Calculated properties

At the HISS level, S on O's site near the interface of amorphous Al2O3 on monolayer MoS2 (site in the amorphous Al2O3 film, 1.0 Å off interface 1, CN = 3 (Al)) (remark: one site in one model; includes a wider rearrangement of the stack; not converged with the cell's size; the same calculation in HSE06 missed its lab check) shows a transition level above valence band of monolayer MoS2 (+2/0) of 0.72 eV. At the r²SCAN with semicore states level, an O atom (bonded to 1 In, 1 Ga and 1 Zn at 1.82 to 2.15 Å) in a-InGaZnO4 cooled at a rate of 270 × 10¹² K/s (melt-quench model no. 2, without defects) (remark: such values missed their lab check; a learned potential made the glass; the sign means little, as η is near 1) shows a quadrupole coupling C_Q of ¹⁷O of -4.03 MHz. According to DD-r²SCAN, Ti at the La position in hexagonal lanthanum oxide (space group P-3m1) (most stable geometry for each charge state) (remark: the supercell may bias an open shell's anisotropy; not checked against measurements) has a lowest principal value of the elastic dipole (positive if it expands the crystal) (charge 0) of -8.3 eV, a middle principal value of the elastic dipole (positive if it expands the crystal) (charge 0) of -7.5 eV and a highest principal value of the elastic dipole (positive if it expands the crystal) (charge 0) of -0.5 eV. According to BEEF-vdW on rev-vdW-DF2 geometries, an ordered monolayer of the amine C8H19N (R-NH2 → RNH2*, R = octyl) on bare Cu(100) (4.51 molecules per nm², 2 per cell) (remark: not checked against measurements) has a work function of the uncoated surface of 4.73 eV. At the HSE06 on r²SCAN geometries level, an O atom (bonded to 3 Ga at 1.85 to 1.98 Å) in amorphous Ga2O3 (melt-quench model no. 1, without defects) (remark: such values missed their lab check; a learned potential made the glass) shows a quadrupole coupling C_Q of ¹⁷O of -4.87 MHz. At the rev-vdW-DF2//r²SCAN+rVV10 level, 1,3-dimethylimidazol-2-ylidene adsorbed on bare Ru(0001) (1.01 nm² cell) (remark: this method missed its lab check on desorption) shows a molecular adsorption energy (negative if bound) of -2.76 eV. According to r²SCAN+rVV10 with PBEsol's Born charges and ε∞, SrTiO3 perovskite ((001) film clamped to the lattice of SrRuO3, space group Cc, pseudocubic axes a ≤ b, single domain at 0 K and fixed strain) (remark: this method missed its lab check; functionals disagree on how polar it is; the cell is polar, so this may be a frozen ferroelectric's response; its symmetry isn't settled; omits the quantum motion that keeps real SrTiO3 non-polar) has a permittivity between fields of ±1 MV/cm (normal to the film) of 209, a polarization induced by 1 MV/cm (normal to the film, in the stiffer sense) of 16.04 μC/cm² and an energy density stored at 1 MV/cm (normal to the film, in the stiffer sense) of 5.47 J/cm³. According to PBE0-D3(BJ), gaseous B(SiMe3)Cl2 has a dipole moment of 1.53 D, a HOMO energy of -7.68 eV, a computed HOMO-LUMO gap of 5.80 eV, a zero-point energy of 308.9 kJ/mol, a standard entropy at 298 K of 446 J/(mol K) and a harmonic wavenumber of the strongest infrared band of 909 cm-1. According to RPBE on r²SCAN geometries, Cu migration by the vacancy mechanism in NiAl (space group Pm-3m) (on Al's site, paired with a vacancy of Al) (remark: not checked against measurements; activation energies built on it missed their lab check) has a migration barrier (in all three dimensions) of 2.07 eV and a top of the highest hop in which the guest moves (above the lowest guest-vacancy pair) of 2.07 eV. At the RPBE level, an O vacancy near the interface of amorphous SiO2 on monolayer MoS2 (2.5 Å into the amorphous SiO2 from interface 1, total charge 0, reaction: Si-Si + H2O → Si-OH + H-Si) (remark: one path at one site in one model; not checked against measurements) shows an energy of the transition state relative to the neutral site alone and H2O in the gas of 1.11 eV and an energy of the final state relative to the neutral site alone and H2O in the gas of -1.96 eV. According to r²SCAN ΔSCF on HSE06 geometries, an O atom (bonded to 2 Si at 1.63 Å with an angle of 131°; 4.9 Å from the defect's centre; 5.5 Å into the amorphous SiO2 from the interface) at an O vacancy (charge 0; 3.0 Å into the amorphous SiO2 from the interface) in a stack of a-SiO2-coated a-InGaZnO4 (remark: atoms' shifts narrowly missed their lab check; one small model of the interface; includes this model's interface dipole) has a core-level O 1s binding-energy shift (relative to the mean line inside the amorphous InGaZnO4 without the defect) of 1.53 eV. According to r²SCAN+rVV10, the etch step (*Ge)2(*GeCl)GeCl + Br2(g) → (*Ge)2GeBrCl + *GeBrCl (Br2 breaking the Ge-Ge dimer bond) on germanium (100) surface in the 2×1 reconstruction with one chlorine atom at each end of every dimer (lateral cell size: 1.28 nm²) has a zero-point correction to the activation barrier (from the adsorbed state) of 0.00 eV, a zero-point correction to the transition-state energy (relative to the separated reactants) of 0.01 eV, a zero-point correction to the adsorption energy before reaction of 0.01 eV and a zero-point correction to the reaction energy (from the separated reactants to the product) of 0.02 eV. At the ωB97M-V//ωB97X-D3(BJ) level, the gas-phase dissociation InMe2(NCO)⁺ → InMe2 + NCO⁺ (remark: not checked against measurements) shows a dissociation energy at 0 K of 6.84 eV. According to r²SCAN + defect scattering theory, Sn at a substitutional site in niobium (Nb) (space group Im-3m) has a residual resistivity in the dilute limit of 5.61 μΩ cm per at.%. According to PBE0-D3(BJ)//ωB97X-D3(BJ), the gas-phase dissociative ionization e⁻ + In(O)Me → InO⁺ (as loosely held pieces) + CH3 + 2 e⁻ (remark: not checked against measurements) has a thermochemical threshold energy at 0 K of 11.02 eV. According to r2SCAN, the N-Ti pair (N(O)–Ti(Hf)) in polar orthorhombic hafnium oxide (space group Pca21) (most stable geometry for each charge state) (remark: not checked against measurements) has a lowest principal value of the elastic dipole (positive if it expands the crystal) (charge -1, Fermi level at the valence band top) of -4.0 eV, a middle principal value of the elastic dipole (positive if it expands the crystal) (charge -1, Fermi level at the valence band top) of -2.5 eV and a highest principal value of the elastic dipole (positive if it expands the crystal) (charge -1, Fermi level at the valence band top) of 1.5 eV.